Simulation summary

NH3 adsorbed on Co(0001) (supercell area of 0.85 nm²) was studied in rev-vdW-DF2 (remark: not checked against measurements), where its coverage-averaged adsorption energy at 1.2/nm², per adsorbate, negative when stable equals -0.90 eV, its coverage-averaged adsorption energy at 2.4/nm², per adsorbate, negative when stable equals -0.81 eV, its coverage-averaged adsorption energy at 3.5/nm², per adsorbate, negative when stable equals -0.72 eV, its coverage-averaged adsorption energy at 4.7/nm², per adsorbate, negative when stable equals -0.64 eV and its coverage-averaged adsorption energy at 5.9/nm², per adsorbate, negative when stable equals -0.52 eV.
Within r2SCAN+rVV10//rev-vdW-DF2, CH3 adsorbed on Ir(111) (supercell area of 1.03 nm²) (remark: the surface itself rearranges; a forced packing, past saturation) is found to have a coverage-averaged adsorption energy at 12.6/nm², per adsorbate, negative when stable of -1.23 eV.
Within rev-vdW-DF2, the AlF adlayer on the Al-terminated Al3Ta(110) surface (supercell area of 1.4 nm²) (remark: not checked against measurements) is found to have a coverage-averaged adsorption energy at 0.7/nm², per adsorbate, negative when stable of -1.27 eV and a coverage-averaged adsorption energy at 10.8/nm², per adsorbate, negative when stable of -1.81 eV.
Within rev-vdW-DF2, an adlayer of dmbd on Ru(10-11) (0.93 nm² cell, dmbd: 2,3-dimethylbutadiene) (remark: not checked against measurements) is found to have a coverage-averaged adsorption energy at 1.1/nm², per adsorbate, negative when stable of -2.74 eV, a coverage-averaged adsorption energy at 2.2/nm², per adsorbate, negative when stable of -2.58 eV and a coverage-averaged adsorption energy at 3.2/nm², per adsorbate, negative when stable of -2.00 eV.
an adlayer of atomic Zn on Rh(111) (1.01 nm² cell) was studied in rev-vdW-DF2 (remark: not checked against measurements; at best metastable in rev-vdW-DF2; lies above a mixture of thinner and denser layers in rev-vdW-DF2), where its coverage-averaged adsorption energy at 17.9/nm², per adsorbate, negative when stable equals -1.65 eV.
AlCl adsorbed on Mo(110) (supercell area of 1.12 nm²) was studied in optB88-vdW//rev-vdW-DF2 (remark: not checked against measurements; at best metastable in rev-vdW-DF2; lies above a mixture of thinner and denser layers in rev-vdW-DF2), where its coverage-averaged adsorption energy at 5.3/nm², per adsorbate, negative when stable equals -2.86 eV.
an adlayer of CH3 on W(110) (1.14 nm² cell) was studied in rev-vdW-DF2 (remark: lies above a mixture of thinner and denser layers in rev-vdW-DF2), where its coverage-averaged adsorption energy at 11.4/nm², per adsorbate, negative when stable equals -1.84 eV.
Within r2SCAN+rVV10//rev-vdW-DF2, an adlayer of CO on Al/Ni-terminated NiAl(110) (0.94 nm² cell) (remark: not checked against measurements; a forced packing, past saturation; lies above a mixture of thinner and denser layers in rev-vdW-DF2) is found to have a coverage-averaged adsorption energy at 13.8/nm², per adsorbate, negative when stable of -0.88 eV.
IrAl(110) slab with Al/Ir termination and an AlF adsorbate layer (supercell area of 1.02 nm²) was studied in optB88-vdW//rev-vdW-DF2 (remark: not checked against measurements), where its coverage-averaged adsorption energy at 1.0/nm², per adsorbate, negative when stable equals -3.09 eV, its coverage-averaged adsorption energy at 3.9/nm², per adsorbate, negative when stable equals -3.03 eV, its coverage-averaged adsorption energy at 5.9/nm², per adsorbate, negative when stable equals -3.01 eV, its coverage-averaged adsorption energy at 7.8/nm², per adsorbate, negative when stable equals -2.93 eV, its coverage-averaged adsorption energy at 9.8/nm², per adsorbate, negative when stable equals -2.80 eV and its coverage-averaged adsorption energy at 10.8/nm², per adsorbate, negative when stable equals -2.69 eV.
an adlayer of CO on Al/Sc-terminated Al3Sc(111) (1.16 nm² cell) was studied in rev-vdW-DF2 (remark: not checked against measurements; at best metastable in rev-vdW-DF2), where its coverage-averaged adsorption energy at 0.9/nm², per adsorbate, negative when stable equals -1.16 eV, its coverage-averaged adsorption energy at 12.1/nm², per adsorbate, negative when stable equals -0.73 eV and its coverage-averaged adsorption energy at 13.8/nm², per adsorbate, negative when stable equals -0.65 eV.
Within rev-vdW-DF2, an adlayer of NO on Si-terminated Mo5Si3(110) (1.01 nm² cell) (remark: not checked against measurements; at best metastable in rev-vdW-DF2; lies above a mixture of thinner and denser layers in rev-vdW-DF2) is found to have a coverage-averaged adsorption energy at 8.0/nm², per adsorbate, negative when stable of -1.98 eV.
CoAl(110) slab with Al/Co termination and a NO adsorbate layer (supercell area of 0.91 nm²) was studied in optB88-vdW//rev-vdW-DF2 (remark: not checked against measurements; lies above a mixture of thinner and denser layers in rev-vdW-DF2), where its coverage-averaged adsorption energy at 11.0/nm², per adsorbate, negative when stable equals -2.09 eV and its coverage-averaged adsorption energy at 16.5/nm², per adsorbate, negative when stable equals -1.52 eV.
Within optB88-vdW//rev-vdW-DF2, an adlayer of CH3 on the Si termination of MnP-type RhSi(011) in the b < a < c setting (supercell area of 1.58 nm²) (remark: not checked against measurements) is found to have a coverage-averaged adsorption energy at 0.6/nm², per adsorbate, negative when stable of -2.62 eV, a coverage-averaged adsorption energy at 2.5/nm², per adsorbate, negative when stable of -2.63 eV, a coverage-averaged adsorption energy at 3.8/nm², per adsorbate, negative when stable of -2.60 eV, a coverage-averaged adsorption energy at 5.1/nm², per adsorbate, negative when stable of -2.59 eV, a coverage-averaged adsorption energy at 6.3/nm², per adsorbate, negative when stable of -2.39 eV and a coverage-averaged adsorption energy at 7.6/nm², per adsorbate, negative when stable of -2.25 eV.
the NO adlayer on the Al-terminated Al3Ti(110) surface (supercell area of 1.4 nm²) was studied in RPBE//rev-vdW-DF2 (remark: not checked against measurements; the surface itself rearranges), where its coverage-averaged adsorption energy at 4.3/nm², per adsorbate, negative when stable equals -2.04 eV.
Within RPBE//rev-vdW-DF2, NiSi(111) slab with Ni/Si termination and a CO adsorbate layer (supercell area of 1.16 nm²) (remark: not checked against measurements; the surface itself rearranges; at best metastable in rev-vdW-DF2; a forced packing, past saturation) is found to have a coverage-averaged adsorption energy at 12.1/nm², per adsorbate, negative when stable of -0.02 eV.
Within optB88-vdW//rev-vdW-DF2, NO adsorbed on Ni(111) (supercell area of 0.85 nm²) (remark: not checked against measurements; lies above a mixture of thinner and denser layers in rev-vdW-DF2) is found to have a coverage-averaged adsorption energy at 10.6/nm², per adsorbate, negative when stable of -2.39 eV.